Simulation summary

| compound | functional | W_sep [J m⁻²] | smallest cross-interface atomic separation [Å] | interfacial dipole energy [eV] |
|---|---|---|---|---|
| Fm-3m Ar(110) on R-3 MgPdF6(01-12), fit 2 | r2SCAN+rVV10 | 0.105 | 3.08 | -0.293 |